DFT results

amorphous InGaZnO4, O atom (bonded to 2 In, 1 Ga and 1 Zn; 3.89 Å from the defect) at interstitial H (charge -1; as a hydroxyl; nearest metals Ga at 2.5 Å, Zn at 2.7 Å, In at 3.0 Å, In at 3.2 Å and Zn at 3.6 Å) by LAK on r2SCAN geometries (remark: such values missed their lab check; a learned potential made the glass; metals trap two of the electrons, and in HSE06 such forms are almost never as stable as charge +1; includes a lasting rearrangement of the glass) → quadrupole coupling C_Q of ¹⁷O -3.07 MHz